Computed values

DFT-r2SCAN gives the Na$_{2}$MoTe$_{4}$O$_{12}$(110) surface [No. 15] a specific surface energy of 0.29 J/m^2.
DFT-r2SCAN predicts that the Nd$_{7}$ThRu$_{8}$O$_{24}$(110) surface [No. 6] has a specific surface energy of 1.51 J/m^2.